First-principles data

ωB97M-V/SMD//B3LYP-D4 run on intermediate in the aqueous cleavage of the Ge-O bond of GeH3-OH by water, 3 further explicit waters, in pure water, associative path; at this point: adduct finished: Ge–O(leaving group) Wiberg bond index = 0.52, charge of the central Ge in Knizia's intrinsic atomic orbital scheme = 0.80 e, leaving-oxygen IAO charge = -0.72 e
ωB97M-V/SMD//B3LYP-D4 run on third intermediate in the aqueous cleavage of the Ge-O bond of Ge(OH)F2-OSiH3 (a cluster model of SiGe's oxide) by F⁻, 3 further explicit waters, etchant at 1 mol/L, associative path; at this point: adduct finished: Ge–O(leaving group) Wiberg bond index = 0.48, charge of the central Ge in Knizia's intrinsic atomic orbital scheme = 1.77 e, leaving-oxygen IAO charge = -0.94 e
ωB97M-V/SMD//B3LYP-D4 run on the first transition state in the aqueous cleavage of the Ge-O bond of Ge(OH)3-OGe(OH)3 (a cluster model of GeO2) by acid hydrolysis with H3O⁺, no further explicit waters, etchant at 1 mol/L, associative path; at this point: Ge-O forms and H transfer finished: Ge–O(leaving group) Wiberg bond index = 0.52, charge of the central Ge in Knizia's intrinsic atomic orbital scheme = 1.80 e, leaving-oxygen IAO charge = -0.75 e, Wiberg bond order of the Ge–O bond being formed = 0.17
ωB97M-V/SMD//B3LYP-D4 run on fourth intermediate in the aqueous cleavage of the Ge-O bond of Ge(OH)F2-OSiH3 (a cluster model of SiGe's oxide) by H2O2 (keeping its O-O bond), 3 further explicit waters, etchant at 1 mol/L, associative path; at this point: adduct finished: Ge–O(leaving group) Wiberg bond index = 0.34, charge of the central Ge in Knizia's intrinsic atomic orbital scheme = 1.77 e, leaving-oxygen IAO charge = -0.82 e
ωB97M-V/SMD//B3LYP-D4 run on second intermediate in the aqueous cleavage of the Ge-O bond of Ge(OH)₃-OGe(OH)₃ (a cluster model of GeO₂) by acid hydrolysis with H₃O⁺, 2 further explicit waters, etchant at 1 mol/L, associative path; at this point: adduct finished: Ge–O(leaving group) Wiberg bond index = 0.44, charge of the central Ge in Knizia's intrinsic atomic orbital scheme = 1.76 e, leaving-oxygen IAO charge = -0.79 e
ωB97M-V/SMD//B3LYP-D4 run on intermediate in the aqueous cleavage of the Ge-O bond of Ge(GeH3)3-OGeH3 (a cluster model of germanium's native oxide) by HCl, 3 further explicit waters, etchant at 1 mol/L, its parts already together, associative path; at this point: adduct finished: Ge–O(leaving group) Wiberg bond index = 0.29, charge of the central Ge in Knizia's intrinsic atomic orbital scheme = 0.28 e, leaving-oxygen IAO charge = -0.81 e, bond order (Wiberg) of the new Ge–Cl linkage = 0.43
ωB97M-V/SMD//B3LYP-D4 run on intermediate in the aqueous cleavage of the Ge-O bond of Ge(GeH3)2(OH)-OGeH3 (a cluster model of germanium's native oxide) by HF, 3 further explicit waters, etchant at 1 mol/L, associative path; at this point: adduct finished: Ge–O(leaving group) Wiberg bond index = 0.18, charge of the central Ge in Knizia's intrinsic atomic orbital scheme = 0.94 e, leaving-oxygen IAO charge = -0.84 e, bond order (Wiberg) of the new Ge–F linkage = 0.49
ωB97M-V/SMD//B3LYP-D4 run on first transition state in the aqueous cleavage of the Ge-O bond of Ge(OH)3-OSiH3 (a cluster model of SiGe's oxide) by H3PO4, 2 further explicit waters, etchant at 1 mol/L, associative path; at this point: Ge-O forms finished: Ge–O(leaving group) Wiberg bond index = 0.71, charge of the central Ge in Knizia's intrinsic atomic orbital scheme = 1.77 e, leaving-oxygen IAO charge = -0.99 e, Wiberg bond order of the Ge–O bond being formed = 0.14